Mo3WO8F8 (space group Imm2) by HSE06 (remark: doubtful: it includes the strain energy of another functional's geometry) → ΔH$_{mix}$ relative to WO$_2$F$_2$ (Cmcm) and MoO$_2$F$_2$ (Cmcm) 3.666 meV atom⁻¹